Calculated properties

According to r2SCAN+D4, LiCuAl₂Te₄ (space group I-4, tetragonal) has a mh* (harmonic average over directions) of 0.449 m_0.
At the vdW-DF-C09 level, NaLi₂Lu₃S₆ (space group C2/m, monoclinic) shows a mh* (harmonic average over directions) of 0.580 m_0 and an energy of mixing ΔE_mix (reference states: LiLuS₂ and NaLuS₂, both in space group R-3m) of 10.40 meV atom⁻¹.